Calculated properties

[HISS] a Si dangling bond (backed by two O and one Si) near the interface of SiO2 on Si(111), 1.4 Å into the amorphous SiO2 from interface 1, total charge 0, reaction: Si• + HCl → Si-Cl + H (remark: one path at one site in one model; the released atom ends up bonded, not free; an end point may not be fully relaxed; more than one step, with one saddle converged; not checked against measurements): transition-state energy, E_TS, with the bare neutral dangling bond and HCl in the gas phase as the energy zero = 0.88 eV